1. Pb2CdSnS4 (lead cadmium tin sulfide) [No. 65]: PET-MAD-S 1.6 (machine-learned potential) formation energy -0.61 eV per atom